Simulation summary

According to PBE+D3(BJ), ordered MoS0.5Se1.5 (P-3m1) (-1.5% equibiaxial strain in (0001)) has a volume of 18.6 Å³ per atom. At the PBE+D3(BJ) level, AsBrZn2 (P2) (+1.6% equibiaxial strain in (001)) shows a volume of 23.2 Å³ per atom.